Phosphorus on the sulfur site (P_S) in zinc blende ZnS in F4̄3m (net spin 1 μB at charge +2 and 0 μB at charge +1) was studied in r²SCAN (remark: one charge is never the lowest (negative U); the spin is unsure; one charge would lose its carrier to a band; from an extrapolated curve; such values missed their lab check), where its E_rel (q = +2, from the q = +1 geometry) equals 0.39 eV and its Huang–Rhys S of the final charge state +2 after a vertical transition at the geometry of charge state +1 equals 29. the reaction MoCp(CO)2(NO)* → Mo(cyclo[CCHCHCHCH])(CO)2(NO)* + H* on Mo(321) precovered with 10.8 NH per nm² (1.67 nm² cell) was studied in optB88-vdW//rev-vdW-DF2 (remark: the same calculation in rev-vdW-DF2 missed its lab check on clean surfaces' barriers; the surface itself rearranges; an adsorbed state may be short-lived; it may split as it lands; the barrier may be far too high, as the path may not begin at the reactant's lowest pose), where its barrier height from the adsorbed reactant to the transition state equals 1.45 eV. Σ3 (111)[11̄0] symmetric tilt grain boundary of CsCl-structured RuAl with substitutional Ta on Al sites (1.62 solute atoms per nm²) was studied in r²SCAN (remark: not checked against measurements; the solute's site lies off the boundary plane), where its lowest segregation energy relative to the same kind of site in bulk RuAl (negative if bound) equals 0.62 eV. An interstitial sodium atom (Naᵢ) in indium monophosphide (InP) (charge +1, no free-carrier scattering, 1e20 defects/cm³) was studied in r2SCAN + T-matrix and Boltzmann transport (remark: this method missed its lab check on dopants that give free carriers; the defect's scattering is probably a little low), where its k_L (T = 300 K, boundary scattering length 20 nm) equals 3.70 W/(m·K), its k_L (T = 300 K, boundary scattering length 100 nm) equals 8.58 W/(m·K) and its k_L (T = 300 K, boundary scattering length 1000 nm) equals 19.6 W/(m·K). Within HSE, an O atom (bonded to 2 Hf at 1.97 to 2.03 Å and 1 Zn at 2.16 Å; 5.2 Å from the defect's centre; 1.3 Å into the amorphous HfO2 from the interface) at an O vacancy with added 2 H (charge +2; 0.4 Å into the amorphous In3GaZn2O8 from the interface) in a stack of HfO₂ on In₃GaZn₂O₈ (both amorphous) (remark: one small model of the interface) is found to have an IAO partial charge on O in the ground state of -0.84 e. hydrogen loss from adsorbed CH₃OH (CH₃OH* → CH₃O* + H*) on the Rh(211) slab carrying 1.7 preadsorbed C5H4Me groups per nm² (1.78 nm² cell) was studied in harmonic transition-state theory on rev-vdW-DF2 (remark: this method missed its lab check on clean surfaces' barriers; the layer has a lower arrangement that the search missed), where its 200 °C forward rate constant, log10(k/s⁻¹) equals 8.8, its 300 °C forward rate constant, log10(k/s⁻¹) equals 9.5, its 400 °C forward rate constant, log10(k/s⁻¹) equals 10.0 and its log10 of the reverse rate constant in s⁻¹ at 300 °C, per site at unit coverages equals 4.7. a t-Hf₀.₅Zr₀.₅O₂ (101) slab in vacuum (P42/nmc, 6 cation layers) (indexed on a 3.6 × 3.6 × 5.2 Å cell, Hf and Zr in alternate planes, bare, doped with 2 In for Hf and 1 O vacancy per 45 Å² cell, dopants in the outermost cation layer) was studied in one-shot HSE06 on r2SCAN+rVV10 orbitals and geometries (remark: the same calculation in r2SCAN+rVV10 missed its lab check; includes the doped film's leaving its phase; the doped film is only metastable with the dopants in the middle; includes a rearrangement of a face with the dopants in the middle), where its In segregation energy relative to the film center, negative when favorable equals -0.988 eV per In. Within r²SCAN, vacancy-mediated migration of scandium in zirconium disilicide (ZrSi₂) in Cmcm (on Zr's site, paired with a vacancy of Zr, axes c < a < b) (remark: not checked against measurements) is found to have a binding energy of the solute–vacancy pair (positive values mean binding) of -0.06 eV. Within r2SCAN + one-dimensional multiphonon theory with HSE06 coupling, Ge on Hf's site in HfZrO4 in Pc (net spin 1 μB at charge +1 and 0 μB at charge 0) (remark: the host also self-traps holes; from an extrapolated curve; such values missed their lab check badly, and real capture can be far faster) is found to have a direct MPE hole capture cross section at room temperature (initial charge 0) of 2.8e-18 cm². An oxygen interstitial (Oᵢ) in o-hafnium(IV) oxide in Pca2₁ (net spin 1 μB at charge -1 and 0 μB at charge -2) was studied in HSE (remark: one charge is never the lowest (negative U); such barriers missed their lab check, and real ones can be far lower), where its classical activation energy for electron capture at charge -1, from the CC diagram equals 0.73 eV, its electron capture barrier from Marcus theory (initial charge state -1) equals 1.01 eV and its E_b (Marcus), hole capture, q = -2 equals 0.01 eV. Within LAK on r2SCAN geometries, an O atom (bonded to 3 In and 1 Zn; 2.60 Å from the defect) at an O vacancy with one H 2.8 Å away (charge -1; as H on metal; the missing O was bonded to 2 In and 1 Zn; the metals nearest to the vacant site are In at 1.8 Å, Zn at 1.9 Å, In at 2.5 Å, Zn at 2.7 Å and In at 3.6 Å) in amorphous ternary oxide containing indium and zinc in a mole ratio of 5 to 1 (remark: such values missed their lab check; a learned potential made the glass; it may ionize in a larger cell; metals trap two of the electrons, and in HSE06 such forms are almost never as stable as charge +1) is found to have an oxygen-17 quadrupolar coupling C_Q of -1.06 MHz. A surface Ti atom (bonded to 8 Si, and to Cl of the adsorbate; 0.1 Å above the adsorbate-free surface's top heavy atom) beside reacted SiH3Cl (split into SiH3 (on Si and Ti) and Cl (on Ti)) on TiSi₂(001) (Strukturbericht C54, clean surface) (coverage 0.64 per nm²) was studied in r2SCAN ΔSCF on r2SCAN+rVV10 geometries (remark: its lab check passed, but had no case like this; the thin slab distorts; the surface is metastable, as it has a lower form; other products may be lower), where its Ti 2p3/2 binding energy shift relative to the substrate peak equals 0.84 eV, its initial-state term of ΔE_B(Ti 2p3/2) relative to the substrate line equals 1.07 eV and its final-state (screening) contribution to the Ti 2p3/2 binding energy shift from the substrate line equals -0.23 eV. An O atom (bonded to 2 Ga and 1 Zn at 1.83 to 1.95 Å) (the 4th highest in coupling of 4 such) in amorphous ternary oxide containing gallium and zinc in a mole ratio of 2 to 1 (defect-free, quenched sample 6) was studied in r²SCAN (remark: such values missed their lab check; a learned potential made the glass), where its oxygen-17 quadrupolar coupling C_Q equals 4.62 MHz and its quadrupolar asymmetry parameter η_Q equals 0.36. Within HSE06 on r2SCAN geometries, an O atom (bonded to 1 In and 3 Zn; 3.02 Å from the defect) at an O vacancy (charge 0; the missing O was bonded to 2 In and 1 Zn; nearest metals Zn at 1.6 Å, In at 1.7 Å, In at 1.8 Å, In at 3.3 Å and Zn at 3.6 Å) in amorphous ternary oxide containing indium and zinc in a mole ratio of 1 to 2 (remark: such values missed their lab check; a learned potential made the glass; the sign means little, as η is near 1) is found to have an oxygen-17 quadrupolar coupling C_Q of 2.38 MHz. The band of the antisymmetric Si-O stretch of O bonded to Ga and Si (mixed with the Ga-O stretch of O bonded to Ga and Si; one mode per cell) at the reacting site after the step O-H* + O-SiH3* → (O)2SiH2* + H2 (earlier: SiH3(NiPr2) binds at O-H and loses NiPr2 as HNiPr2) on a-InGaZnO₄ terminated by OH at an areal density of 6.9 nm⁻² (1.2 nm² cell) was studied in GGA-PBEsol (remark: not checked against measurements; one small patch, and a learned potential made the glass; the product may have lower forms; rough, from few k-points), where its in-plane infrared intensity I_x + I_y per cell equals 270 km/mol. Within r²SCAN, a complex of gallium on the zirconium site and germanium on the zirconium site (Ga_Zr–Ge_Zr) in monoclinic zirconium(IV) oxide in P2₁/c (charge -1, atom: Ge with 6 O at 1.87 to 2.28 Å, part of the defect) is found to have a Ge Bader charge q (ground state) of 2.48 e.